Computed values

Q: What does LDA give for Mg2PtSn intermetallic (P4/mmm)?
A: The formation energy is -0.54 eV/atom.